Calculated properties

- Al1 Ga3 In4 N8 (P-4, tetragonal), neutral native nitrogen interstitial (N_{i}), 32-atom cell, from the pure elements: SevenNet-l3i5 (machine-learned potential) formation enthalpy 2.84 eV
- Ge5 N8 Si1 (I-4, tetragonal), neutral antisite silicon on the germanium sublattice (Si_{Ge}) (site 2 of 2), 28-atom cell, from the pure elements: PBE+D3 (remark: doubtful: it includes the strain energy of another functional's geometry) formation enthalpy -2.81 eV
- hexagonal zinc telluride (P6_3mc, hexagonal), neutral native zinc interstitial (Zn_{i}), 36-atom cell, Zn-rich: RPBE+D3 (remark: doubtful: it includes the strain energy of another functional's geometry) formation enthalpy 1.62 eV
- Co6 Mo1 Ti1 (P-6m2, hexagonal), neutral cobalt vacancy defect (v_{Co}) (site 1 of 2), 24-atom cell, from the pure elements: r²SCAN+rVV10 formation enthalpy 2.05 eV